1. Co2FeAl [Fm-3m]: DFT (r2SCAN) Co 3d orbital occupancy per atom 7.9, normalized first moment of the occupied Co 3d projected density of states about EF -2.04 eV, Fe 3d orbital occupancy per atom 6.6, normalized first moment of the occupied Fe 3d projected density of states about EF -3.16 eV, Al 3p orbital occupancy per atom 2.7, normalized first moment of the occupied Al 3p projected density of states about EF -3.80 eV
2. NbVAu [Cm]: DFT (r2SCAN) Nb 4d orbital occupancy per atom 4.4, normalized first moment of the occupied Nb 4d projected density of states about EF -2.07 eV, V 3d orbital occupancy per atom 3.9, normalized first moment of the occupied V 3d projected density of states about EF -1.47 eV, Au 5d orbital occupancy per atom 9.5, normalized first moment of the occupied Au 5d projected density of states about EF -5.49 eV
3. Zr2PdAl3 [P63/mmc]: DFT (r2SCAN) Zr 4d orbital occupancy per atom 3.1, normalized first moment of the occupied Zr 4d projected density of states about EF -1.65 eV, Pd 4d orbital occupancy per atom 9.2, normalized first moment of the occupied Pd 4d projected density of states about EF -3.82 eV, Al 3p orbital occupancy per atom 2.3, normalized first moment of the occupied Al 3p projected density of states about EF -3.17 eV
4. PdPtZn2 [P4/mmm, no. 123]: DFT (r2SCAN) Pd 4d orbital occupancy per atom 9.6, normalized first moment of the occupied Pd 4d projected density of states about EF -3.23 eV, Pt 5d orbital occupancy per atom 9.3, normalized first moment of the occupied Pt 5d projected density of states about EF -3.53 eV, Zn 3d orbital occupancy per atom 10, normalized first moment of the occupied Zn 3d projected density of states about EF -7.47 eV
5. CaHf2ZrN4 [Imma, no. 74]: DFT (r2SCAN) Hf 5d orbital occupancy per atom 2.2, normalized first moment of the occupied Hf 5d projected density of states about EF -4.70 eV, Zr 4d orbital occupancy per atom 2.5, normalized first moment of the occupied Zr 4d projected density of states about EF -3.95 eV, N 2p orbital occupancy per atom 4.3, normalized first moment of the occupied N 2p projected density of states about EF -4.78 eV
6. SrFeIO6 [P312, no. 149]: DFT (r2SCAN) Fe 3d orbital occupancy per atom 5.7, Fe 3d-band center vs. VBM (occupied states) -4.11 eV, I 5p orbital occupancy per atom 1.4, I 5p-band center vs. VBM (occupied states) -6.74 eV, O 2p orbital occupancy per atom 5.0, O 2p-band center vs. VBM (occupied states) -3.06 eV
7. Ba2TiNbO6 [Fm-3m, no. 225]: r²SCAN+U O 2p orbital occupancy per atom 5.0, O 2p-band center vs. VBM (occupied states) -5.16 eV
8. Sc4PdGa [Cm, no. 8]: DFT (r2SCAN) Ga 4p orbital occupancy per atom 2.8, normalized first moment of the occupied Ga 4p projected density of states about EF -2.03 eV
9. RhIr3Al4 [I4/mmm, no. 139]: DFT (r2SCAN) Rh 4d orbital occupancy per atom 8.5, normalized first moment of the occupied Rh 4d projected density of states about EF -3.81 eV, Ir 5d orbital occupancy per atom 8.2, normalized first moment of the occupied Ir 5d projected density of states about EF -4.11 eV, Al 3p orbital occupancy per atom 2.1, normalized first moment of the occupied Al 3p projected density of states about EF -5.53 eV
10. CuNb2O6 (copper niobate) [C2, no. 5]: r²SCAN+U Cu 3d orbital occupancy per atom 9.1, Cu 3d-band center vs. VBM (occupied states) -3.63 eV, Nb 4d orbital occupancy per atom 2.5, Nb 4d-band center vs. VBM (occupied states) -4.24 eV, O 2p orbital occupancy per atom 4.9, O 2p-band center vs. VBM (occupied states) -3.04 eV
11. C6H5ClN4 [P21/c, no. 14]: r²SCAN+rVV10 Cl 3p orbital occupancy per atom 5.0, Cl 3p-band center vs. VBM (occupied states) -3.06 eV
12. KAsO3 (potassium metaarsenate) [P212121, no. 19]: DFT (r2SCAN) O 2p orbital occupancy per atom 5.0, O 2p-band center vs. VBM (occupied states) -1.87 eV